First-principles data

At the DFT-PBEsol level, the (100) surface of LaFeIrSi2 in I-4m2 (6.1 Å film) (remark: doubtful) shows a surface energy of 2.05 J/m². At the DFT-PBEsol level, the (010) surface of Y5TeSe5 in C2/m (8.6 Å film) shows a surface energy of 0.45 J/m².